Calculated properties

## gas-phase negative ion formation via e⁻ + GeCl2(NH2)2 → GeCl(NH2)2⁻ + Cl
PBE0-D3(BJ)//ωB97X-D3(BJ) results
remark: not checked against measurements
0 K thermochemical threshold energy: 1.73 eV

## the gas-phase dissociative electron attachment e⁻ + SbH2F → SbH2⁻ + F
PBE0-D3(BJ)//ωB97X-D3(BJ) results
remark: not checked against measurements
0 K thermochemical threshold energy: 2.89 eV

## gas-phase ion-pair formation e⁻ + Zn(OtBu) → Zn⁺ + OtBu⁻ + e⁻
r2SCAN-D4//ωB97X-D3(BJ) results
remark: not checked against measurements
0 K thermochemical threshold energy: 9.09 eV

## gas-phase dissociative ionization e⁻ + MoO2(acac) → MoO2 + acac⁺ (rearranged) + 2 e⁻, acac: acetylacetonato
r2SCAN-D4//ωB97X-D3(BJ) results
remark: not checked against measurements
0 K thermochemical threshold energy: 13.58 eV

## the gas-phase dissociative electron attachment e⁻ + CF3COMe → CF3CO⁻ + CH3, parent molecule: 1,1,1-trifluoroacetone
CCSD(T)//ωB97X-D3(BJ) results
remark: not checked against measurements
0 K thermochemical threshold energy: 2.22 eV

## dissociative electron attachment to gas-phase OsBr producing Os⁻ and Br
PBE0-D3(BJ)//ωB97X-D3(BJ) results
remark: not checked against measurements; includes a large, rough spin-orbit shift
0 K thermochemical threshold energy: 2.16 eV

## dissociative ionization of gaseous RhCl2(OH) by electron impact to give RhCl2 + OH⁺ + 2 e⁻
r2SCAN-D4//ωB97X-D3(BJ) results
remark: not checked against measurements; a ground state's spin is unsure
0 K thermochemical threshold energy: 15.43 eV

## gas-phase dissociative electron attachment e⁻ + AsMe → As + CH3⁻
ωB97M-V//ωB97X-D3(BJ) results
remark: not checked against measurements
0 K thermochemical threshold energy: 2.35 eV

## F⁻ production by DEA to gas-phase C2F5COF with CF3CFCFO as the neutral fragment, parent molecule: pentafluoropropionyl fluoride
r2SCAN-D4//ωB97X-D3(BJ) results
remark: not checked against measurements
0 K thermochemical threshold energy: 1.10 eV

## the gas-phase dissociative ionization e⁻ + TMDSO → (CH3)2SiHOSi(CH3)2⁺ + H + 2 e⁻, parent molecule: 1,1,3,3-tetramethyldisiloxane
CCSD(T)//ωB97X-D3(BJ) results
remark: not checked against measurements
0 K thermochemical threshold energy: 9.90 eV

## gas-phase dissociative electron attachment e⁻ + AlPhCl2 → AlPhCl⁻ + Cl
B2GP-PLYP-D3(BJ)//ωB97X-D3(BJ) results
remark: not checked against measurements
0 K thermochemical threshold energy: 3.38 eV

## the gas-phase dissociative electron attachment e⁻ + Zr(SH)3 → Zr(SH)2 + SH⁻
CCSD(T)//ωB97X-D3(BJ) results
remark: not checked against measurements; a ground state's spin is unsure
0 K thermochemical threshold energy: 1.81 eV

## gas-phase negative ion formation via e⁻ + TaFCl2 → TaFCl⁻ + Cl
B2GP-PLYP-D3(BJ)//ωB97X-D3(BJ) results
remark: not checked against measurements; a ground state's spin is unsure
0 K thermochemical threshold energy: 3.44 eV

## O⁺ fragment ion production via e⁻ + TiOBr2 → TiBr2 + O⁺ + 2e⁻ in the gas phase
PBE0-D3(BJ)//ωB97X-D3(BJ) results
remark: not checked against measurements
0 K thermochemical threshold energy: 20.10 eV

## O⁺ fragment ion production via e⁻ + ScOBr → ScBr + O⁺ + 2e⁻ in the gas phase
CCSD(T)//ωB97X-D3(BJ) results
remark: not checked against measurements; a large triples correction; a ground state's spin is unsure
0 K thermochemical threshold energy: 20.84 eV

## gas-phase ion-pair formation e⁻ + AlH2(NEtMe2) → AlH(NEtMe2)⁺ + H⁻ + e⁻
ωB97M-V//ωB97X-D3(BJ) results
remark: not checked against measurements
0 K thermochemical threshold energy: 7.75 eV